Computed values

[r2SCAN+D3(BJ)-ATM] MoW2TaP4 in P3m1: density of electronic states g(E) within roughly 0.4 eV on either side of the Fermi level = 0.391 states/eV per atom
[MACE-MPA-0 (machine-learned potential)] monazite-type LaAsO4 in P21/c, germanium dopant on an arsenic site (Ge_As), 1 in 4: substitutional energy = 0.44 eV
[rMS-RPBEl] AlSc4As3Se3 in Pmm2 (remark: doubtful): harmonic mean of the directional hole effective masses = 1.720 m_0
[r2SCAN meta-GGA] MoZrN2 in P31m: lattice parameter a = 5.261 Å, cell length c = 5.858 Å
[r2SCAN meta-GGA] ZrCaO3 in R3c, (11-20) facet, 8.4 Å film: mean nearest-neighbor separation = 2.084 Å, distance between the top and bottom atomic planes of the slab = 7.453 Å, shortest nearest-neighbor distance = 1.940 Å
[DFT-LDA] AuAgPdCr in Pmmm (remark: doubtful: it includes the strain energy of another functional's geometry): ΔH_mix relative to CrPdAu2 (P4/mmm) and CrPdAg2 (P4/mmm) = -17.42 meV per atom
[r2SCAN+rVV10] Zr2MgN in R3m, (11-20) facet, 6.5 Å film: γ_surf = 1.85 J m-2
[HISS] Al4Fe3Mn2 in P-3m1, (10-10) facet, 3.5 Å film: magnetization M = 1.88 Bohr magnetons per atom
[optPBE-vdW] Ga4In4SiP5Sb2 in P3m1, far pair (remark: doubtful): E(pair) − E(isolated defects) = -0.432 eV
[DFT-LDA] H3Sn2PCO3Cl2 in P-1, arsenic dopant on a carbon site (As_C), 1 in 4 (remark: doubtful: it includes the strain energy of another functional's geometry): substitutional energy = 3.23 eV
[HSE06 hybrid DFT] ordered CaCu2Si0.5Ge0.5 in P-3m1, (10-10) facet, 3.5 Å film: density of electronic states g(E) within roughly 0.2 eV on either side of the Fermi level = 0.279 states/eV per atom
[r2SCAN+rVV10] PdNiAuIn2 in P3m1, neutral Au-on-Ni antisite (next to 1 Au, 7 In and 3 Ni), 30-atom cell, from the pure elements: formation energy E_f = -0.18 eV
[WC] ordered Mg1.5Zn1.5La in R3m, (11-20) facet, 7.5 Å film: density of electronic states g(E) within roughly 0.2 eV on either side of the Fermi level = 0.724 states/eV per atom
[r2SCAN meta-GGA] Y3Ni2CuAl3 in P-62m, (10-10) surface, 18.1 Å film: density of electronic states g(E) within roughly 0.2 eV on either side of the Fermi level = 0.693 states/eV per atom
[vdW-DF-cx] Ni2PtCo3Fe2 in Cmmm: density of electronic states g(E) within roughly 0.4 eV on either side of the Fermi level = 0.936 states/eV per atom, spin polarisation in the vicinity of the Fermi level = -46.47 %, largest on-site spin moment = 2.802 Bohr magnetons
[HISS] ordered Cd0.8Hg0.2Se0.2Te0.8 in Cm, (010) facet, 4.5 Å film: calculated bandgap = 2.83 eV
[DFT (PBEsol)] ordered Cs2.5K0.5Bi in P-6m2, sodium dopant on a potassium site (Na_K), 1 in 4: density of electronic states g(E) within roughly 0.4 eV on either side of the Fermi level = 0.474 states/eV per atom
[r2SCAN meta-GGA] GaCsO2 in C2/m: volume per atom = 14.8 A^3/atom
[DFT-LDA] InGa4N5 in Cm, Al substituting for Ga (site 3 of 4), 1 in 12 (remark: doubtful: it includes the strain energy of another functional's geometry): substitutional energy = -1.91 eV
[r2SCAN meta-GGA] In3YZn2Ge2N8 in C2: median optical transition energy E_med = 6.229 eV, ΔH_mix relative to ZnY2GeN4 (I-42m) and ZnIn2GeN4 (I-42m) = -4.415 meV per atom
[optB86b-vdW] AlHf2N MAX phase, (11-20) facet, 7.9 Å film: density of electronic states g(E) within roughly 0.2 eV on either side of the Fermi level = 0.610 states/eV per atom
[HISS] In6AuAg2Ni3Pd3 in R3: volume per atom = 18.0 A^3/atom
[HSE06 hybrid DFT] Ag6Cu2Ti in Immm (remark: doubtful: it includes the strain energy of another functional's geometry): formation energy per atom = 0.11 eV atom⁻¹
[GAM] CuYAs2 in I4/mmm, (100) facet, 9.6 Å film: density of electronic states g(E) within roughly 0.2 eV on either side of the Fermi level = 0.337 states/eV per atom